Calculated properties

r2SCAN meta-GGA gives La2NiRh4As3 [P-4m2] an elastic constant C11 of 206 GPa, an elastic constant C12 of 93.6 GPa, an elastic constant C13 of 126 GPa, an elastic constant C33 of 222 GPa, an elastic constant C44 of 64.2 GPa and an elastic constant C66 of 37.2 GPa.
HSE06 hybrid DFT gives Cs2SrCuCl6 [I4/mmm] a largest absolute integrated magnetization in any Cu atomic sphere of 0.70 μB.
r2SCAN meta-GGA predicts that Zr3CoAl3Sn2 [P-62m] has a plasma energy ħω_p of 2.63 eV, a v_F,rms of 3.76 ×10⁵ m/s, a product of resistivity and mean free path of 28.3 ×10⁻¹⁶ Ω m², a lowest Drude plasma frequency of 2.53 eV, a largest principal value of ω_p of 2.69 eV and a figure of merit ρλ along the optimal transport axis of 27.6 ×10⁻¹⁶ Ω m².
r2SCAN meta-GGA predicts that ordered Ba0.5Sr0.5CaIn [P-3m1] has an interband contribution to ε_2 at 3 eV of 6.8 and an interband contribution to ε_2 at 5 eV of 4.4.
r2SCAN meta-GGA predicts that LaAuCd [P-62m] has an incompressibility of 74 GPa.
r2SCAN meta-GGA predicts that MgTiPt2Bi2 [I-42d] has a C_abs/V of a small sphere in water (400–700 nm) of 10 μm²/μm³ and a C_abs/V of a small sphere in water (700–1350 nm) of 2.9 μm²/μm³.
r2SCAN meta-GGA predicts that HfPd2Au4 [C2/m] has a 5d-projected electron count per Hf site in the occupied bands of 2.9, an occupied Hf 5d band centre relative to E_F of -4.16 eV, a 4d-projected electron count per Pd site in the occupied bands of 9.3, an occupied Pd 4d band centre relative to E_F of -3.46 eV, a 5d-projected electron count per Au site in the occupied bands of 9.6 and an occupied Au 5d band centre relative to E_F of -5.15 eV.
r2SCAN meta-GGA predicts that NiZrSe2 [P2/m] has an elastic constant C11 of 152 GPa, an elastic constant C12 of 50.4 GPa, an elastic constant C13 of 48.4 GPa, an elastic constant C22 of 163 GPa, an elastic constant C23 of 53.4 GPa and an elastic constant C33 of 162 GPa.